crystal, case, theory, remark, "Fermi level, counted upwards from the conduction band minimum, at which the ion takes two electrons and parts into a neutral O vacancy and a distant ion (charge +1) [eV]"
F on O's site in amorphous In-Ga-Zn oxide (In:Ga:Zn = 4:2:3), "at an O site originally bonded to Ga at 1.88 Å, Zn at 2.05 Å, Zn at 2.06 Å, In at 2.41 Å", HISS, a learned potential made the glass; not checked against measurements; one site in one model, 0.34